substrate-free ZrO$_{2}$ film 6 cation layers thick, cut parallel to the (001) plane of the monoclinic P21/c crystal, bare 2×1 supercell of 54 Å² with 2 Ga substituting for Zr and 1 O vacancy, dopants in cation layer 2 from the surface by r2SCAN+rVV10 (remark: not checked against measurements; the doped film is only metastable; the k-mesh can miss a band edge) -> IP (surface near the dopants) 8.13 eV, E$_{vac}$ − E$_{VBM}$ at the far surface 7.79 eV, electron affinity χ on the dopant side 4.09 eV, electron affinity χ on the far side of the film 3.75 eV, computed band gap (counting any surface states) 4.04 eV
substrate-free HfO$_{2}$ film 6 cation layers thick, cut parallel to the ($\bar{1}$11) plane of the monoclinic P21/c crystal, 2×1, no adsorbates, 2 Y_Hf + 1 V_O / 87 Å², dopants mid-film by one-shot HSE06 on r2SCAN+rVV10 orbitals and geometries (remark: not checked against measurements; the k-mesh can miss a band edge) -> ionization energy of the surface with the higher vacuum level 7.61 eV, ionization energy (IE) on the side with the lower vacuum energy 7.39 eV, electron affinity (EA) at the higher-vacuum-level face 2.57 eV, lower-vacuum-level-side electron affinity 2.35 eV, computed band gap (counting any surface states) 5.04 eV
substrate-free Hf$_{0.5}$Zr$_{0.5}$O$_{2}$ film 3 cation layers thick, cut parallel to the ($\bar{1}$11) plane of the monoclinic P21/c crystal, hafnium planes alternating with zirconium planes, each surface having 4 oxygen atom(s) per 44 Å² cell replaced with 2 fluorine atoms apiece by HSE06 on r2SCAN+rVV10 geometries (remark: not checked against measurements; the k-mesh can miss a band edge) -> ionization energy of the surface with the higher vacuum level 10.73 eV, ionization energy (IE) on the side with the lower vacuum energy 10.70 eV, electron affinity (EA) at the higher-vacuum-level face 4.59 eV, lower-vacuum-level-side electron affinity 4.56 eV
free-standing 6-cation-layer (100) slab of body-centred tetragonal P42/mnm AlN, indexing cell 5.3 × 5.3 × 3.1 Å, surface cell 2×1, H$_{2}$O coverage per face: 2 per 33 Å² by one-shot HSE06 on r2SCAN+rVV10 orbitals and geometries (remark: not checked against measurements; sensitive to the arrangement of H; the k-mesh can miss a band edge) -> ionization energy averaged over both surfaces 6.06 eV, E$_{ea}$ averaged over the two sides 2.16 eV, computed band gap (counting any surface states) 3.90 eV
substrate-free ZrO$_{2}$ film 6 cation layers thick, cut parallel to the ($\bar{1}$11) plane of the monoclinic P21/c crystal, bare, doped with 1 N for O and 1 F for O per 44 Å² cell, dopants in the middle layers by r2SCAN+rVV10 (remark: not checked against measurements; the k-mesh can miss a band edge) -> ionization energy of the surface with the higher vacuum level 6.84 eV, ionization energy (IE) on the side with the lower vacuum energy 6.73 eV, electron affinity (EA) at the higher-vacuum-level face 3.02 eV, lower-vacuum-level-side electron affinity 2.90 eV, computed band gap (counting any surface states) 3.82 eV
freestanding anatase-phase (I41/amd) TiO$_{2}$ nanosheet with (101) faces and 6 cation layers, 2×1 in-plane supercell, bare slab, 2 N replacing O plus 1 O vacancy in a 39 Å² cell, dopants one cation layer below the surface by r2SCAN+rVV10 (remark: not checked against measurements; the k-mesh can miss a band edge) -> IP (surface near the dopants) 7.18 eV, E$_{vac}$ − E$_{VBM}$ at the far surface 7.25 eV, electron affinity χ on the dopant side 4.95 eV, electron affinity χ on the far side of the film 5.02 eV, computed band gap (counting any surface states) 2.23 eV
freestanding (101)-oriented tetragonal HfO$_{2}$ (P42/nmc) thin film with a thickness of 6 cation layers, indexed on a 3.6 × 3.6 × 5.2 Å cell, with 2 H2O taken up on each face, doped with 1 Si for Hf per 45 Å² cell, dopants in the second cation layer at the face with the lower vacuum level before doping by one-shot HSE06 on r2SCAN+rVV10 orbitals and geometries (remark: not checked against measurements; sensitive to the arrangement of H; the k-mesh can miss a band edge) -> ionisation energy at the face with the higher vacuum level before doping 7.72 eV, ionization energy of the face with the lower pre-doping vacuum level 6.92 eV, E$_{A}$ at the face with the higher vacuum level prior to doping 2.40 eV, electron affinity at the face with the lower pre-doping vacuum level 1.59 eV, computed band gap (counting any surface states) 5.33 eV
a free-standing (101) film of 6 cation layers cut from tetragonal (P42/nmc) HfO2, indexed on a 3.6 × 3.6 × 5.2 Å cell, with 2 H2O taken up on each face, doped with 2 N for O and 1 O vacancy per 45 Å² cell, dopants in the second cation layer at the face with the lower vacuum level before doping by r2SCAN+rVV10 (remark: not checked against measurements; includes the doped film's leaving its phase; sensitive to the arrangement of H; the k-mesh can miss a band edge) -> ionisation energy at the face with the higher vacuum level before doping 6.93 eV, ionization energy of the face with the lower pre-doping vacuum level 6.67 eV, E$_{A}$ at the face with the higher vacuum level prior to doping 3.10 eV, electron affinity at the face with the lower pre-doping vacuum level 2.84 eV, computed band gap (counting any surface states) 3.83 eV